We ran HSE06 on silicon on the zinc site in sphalerite (zinc sulfide) (1 in 16) (remark: doubtful: it includes the strain energy of another functional's geometry) and found that its ΔE<sub>sub</sub> is 3.55 eV. When Ni substituting for Au in LaAuZn2Ge (I4mm) (1 in 5) is calculated with HSE06, the ΔE<sub>sub</sub> is 0.60 eV. We ran PBEsol on gold on the zinc site in Mg<sub>4</sub>NiZn (#69) (1 in 4) and found that its ΔE<sub>sub</sub> is -1.21 eV. We ran r2SCAN on bismuth on the tin site (4-fold site) in La<sub>2</sub>Rh<sub>4</sub>GaSn<sub>3</sub> (#21) (1 in 9) and found that its ΔE<sub>sub</sub> is 0.52 eV. When Cd substituting for In (site 1 of 2) in In3Te4 (R-3m) (1 in 12) is calculated with LDA (remark: doubtful: it includes the strain energy of another functional's geometry), the ΔE<sub>sub</sub> is 0.27 eV. When gold on the palladium site (9-fold site) in CaPd<sub>4</sub>Ga<sub>6</sub> (#187) (1 in 12) is calculated with r2SCAN, the ΔE<sub>sub</sub> is 0.72 eV. When palladium on the ruthenium site in LaRuSi<sub>2</sub> (#11) (1 in 8) is calculated with r2SCAN, the ΔE<sub>sub</sub> is 0.02 eV. We ran rVV10 on As substituting for O (site 1 of 2) in Sn3O4 (P21/c) (1 in 16) and found that its ΔE<sub>sub</sub> is 5.16 eV. We ran r2SCAN on sodium on the silicon site in rutile-type silica (1 in 16) and found that its ΔE<sub>sub</sub> is 11.61 eV. We ran HSE06 on P substituting for S (next to 4 Hg) in Hg3ZnS2Se2 (Pmm2) (1 in 8) and found that its ΔE<sub>sub</sub> is 1.74 eV. When gold on the silver site in FePd<sub>9</sub>Ag<sub>2</sub> (#123) (1 in 4) is calculated with mBEEF (remark: doubtful: it includes the strain energy of another functional's geometry), the ΔE<sub>sub</sub> is -0.27 eV. We ran HSE06 on bismuth on the sulfur site (site 3 of 3) in enargite-type Cu<sub>3</sub>SbS<sub>4</sub> (1 in 16) (remark: doubtful: it includes the strain energy of another functional's geometry) and found that its ΔE<sub>sub</sub> is 2.28 eV. We ran BEEF-vdW on carbon on the boron site in Ca<sub>3</sub>IrNi<sub>6</sub>B<sub>2</sub> (#12) (1 in 6) (remark: doubtful: it includes the strain energy of another functional's geometry) and found that its ΔE<sub>sub</sub> is 0.89 eV. We ran TPSS on substitutional calcium (12-fold site) in tungsten (#223) (1 in 32) (remark: doubtful: it includes the strain energy of another functional's geometry) and found that its ΔE<sub>sub</sub> is 4.94 eV. When selenium on the tellurium site (site 5 of 7) in Bi<sub>2</sub>Sb<sub>4</sub>S<sub>2</sub>Te<sub>7</sub> (#156) (1 in 21) is calculated with r2SCAN+D3(BJ) (remark: doubtful: the cells may differ in a second way, such as a distortion that only some of them made, so their differences needn't come from the stated change), the ΔE<sub>sub</sub> is -0.38 eV. When germanium on the oxygen site in ilmenite-type magnesium titanate (1 in 24) is calculated with LDA (remark: doubtful: it includes the strain energy of another functional's geometry), the ΔE<sub>sub</sub> is 10.41 eV. We ran r2SCAN on sulfur on the phosphorus site (9-fold site) in MgCo<sub>6</sub>P<sub>4</sub> (#187) (1 in 12) and found that its ΔE<sub>sub</sub> is 1.43 eV. When antimony on the tin site (site 4 of 4) in Sn<sub>4</sub>S<sub>6</sub>SeTe (#156) (1 in 16) is calculated with HSE06+D3(BJ), the ΔE<sub>sub</sub> is 1.31 eV. When iron on the manganese site in Na<sub>2</sub>MnGeO<sub>4</sub> (#7) (1 in 4) is calculated with BEEF-vdW (remark: doubtful: it includes the strain energy of another functional's geometry), the ΔE<sub>sub</sub> is 1.28 eV. When Fe substituting for Al in Cu2Sb-type MnAlGe (P4/nmm) (1 in 8) is calculated with PBEsol, the ΔE<sub>sub</sub> is 0.69 eV. We ran HSE06 on arsenic on the carbon site in BaNCOI (#62) (1 in 8) and found that its ΔE<sub>sub</sub> is 3.22 eV. When a N-on-B substitution in Sc2Rh5ZnB2 (P4/mbm) (on 1 of 8 sublattice sites) is calculated with SOGGA11 (remark: doubtful: it includes the strain energy of another functional's geometry), the ΔE<sub>sub</sub> is 2.62 eV. When germanium on the oxygen site in hexagonal perovskite barium nickelate (1 in 18) is calculated with MS-PBEl (remark: doubtful: it includes the strain energy of another functional's geometry), the ΔE<sub>sub</sub> is 2.88 eV. We ran PBEsol on lithium on the gold site (site 1 of 4) in Au<sub>4</sub>CuInSn<sub>6</sub> (#146) (1 in 8) and found that its ΔE<sub>sub</sub> is -0.14 eV.